Calculated properties

Calculations on an isolated sheet of ordered InTe$_{0.5}$Se$_{0.5}$ in P6$_3$mc (2-layer) with LDA+SOC yield a hole mass (harmonic mean over directions) of 0.203 m_e. Calculations on an isolated sheet of Sn$_2$ZrSeS$_5$ with rSCAN yield a hole mass (harmonic mean over directions) of 0.489 m_e. With PBE+D3(BJ), we obtain for an isolated sheet of GeAsSe in Pnna (2-layer) a hole mass (harmonic mean over directions) of 1.081 m_e. With GGA-PBE, we obtain for SnZrHf$_2$Sr$_4$O$_{12}$ in P2/m (remark: doubtful) a hole mass (harmonic mean over directions) of 1.991 m_e. Calculations on the strontium calcium zinc phosphide SrCaZn$_4$P$_4$ in C2/m with GGA-PBE yield a hole mass (harmonic mean over directions) of 0.210 m_e. With LDA, we obtain for ordered W$_{0.5}$Mo$_{0.5}$Te$_2$ in C2/m (remark: doubtful) a hole mass (harmonic mean over directions) of 1.379 m_e. Calculations on InGaAl4As4Sb2 in Cm with GGA-PBEsol yield a hole mass (harmonic mean over directions) of 0.322 m_e and an energy of mixing from GaAl2As2Sb and InAl2As2Sb in the Imm2 structure of 3.684 meV/atom. With PBE+SOC, we obtain for WSSe in P3m1 a hole mass (harmonic mean over directions) of 1.011 m_e. Calculations on Sr2CdSi2O7 in P-421m with LAK yield a hole mass (harmonic mean over directions) of 2.598 m_e. With BLYP, we obtain for a sheet of MoSSe in C2/m (1 layer) a hole mass (harmonic mean over directions) of 0.670 m_e. Calculations on ordered Mg$_{0.5}$Zn$_{0.5}$Cl$_2$ in C2/m with LDA (remark: doubtful) yield a hole mass (harmonic mean over directions) of 1.284 m_e. Calculations on the sodium tantalum niobium oxide Na$_2$TaNbO$_6$ in R3 with revPBE (remark: doubtful) yield a hole mass (harmonic mean over directions) of 2.708 m_e. With GGA-PBE, we obtain for HgPdCs$_2$I$_3$Cl$_3$ in Fmm2 a hole mass (harmonic mean over directions) of 1.474 m_e and a highest zone-centre vibration of the computed cell of 295.7 cm⁻¹. Calculations on ordered Mo$_{0.5}$W$_{0.5}$Se$_3$ in P4cc with GFN1-xTB (tight binding) yield a hole mass (harmonic mean over directions) of 0.813 m_e and a highest zone-centre vibration of the computed cell of 397.9 cm⁻¹. With LDA, we obtain for Bi$_3$SbTe$_6$ in Cm (remark: doubtful: the gap is so narrow that the bands may be inverted) a hole mass (harmonic mean over directions) of 0.140 m_e. Calculations on Bi2InSbS2Te4 in Pm with LDA (remark: doubtful: the gap is so narrow that the bands may be inverted) yield a hole mass (harmonic mean over directions) of 0.189 m_e. With r²SCAN, we obtain for Bi4Sb2STe8 in C2/m a hole mass (harmonic mean over directions) of 0.162 m_e. With r²SCAN, we obtain for Cd8TeSe7 in P3m1 a hole mass (harmonic mean over directions) of 0.254 m_e. With GGA-PBEsol, we obtain for SrCaSnPbO6 in I-4, tetragonal (remark: doubtful) a hole mass (harmonic mean over directions) of 1.711 m_e. Calculations on K8Ag2Au2Bi3Sb in Cm with GGA-PBE yield a hole mass (harmonic mean over directions) of 1.175 m_e and an energy of mixing from K4AgAuSb2 and K4AgAuBi2 in the C2/m structure of 0.641 meV/atom. With GGA-PBE, we obtain for the sodium gold silver oxide Na$_6$AuAgO$_4$ in Cmmm a hole mass (harmonic mean over directions) of 4.492 m_e, a shear modulus (Hill average) of 15.21 GPa, a Young's modulus (Hill average) of 40.27 GPa and a highest zone-centre vibration of the computed cell of 564.5 cm⁻¹. With GGA-PBEsol, we obtain for Bi$_2$SeSI$_2$ in Pmc2$_1$ a hole mass (harmonic mean over directions) of 1.078 m_e. With GGA-PBE, we obtain for SnHfSi$_2$O$_8$ in I$\bar{4}$m2 a hole mass (harmonic mean over directions) of 2.349 m_e. Calculations on Na$_3$BSe$_2$S in Cc with LDA yield a hole mass (harmonic mean over directions) of 1.513 m_e and an energy of mixing from Na3BS3 and Na3BSe3 in the C2/c structure of 2.306 meV/atom.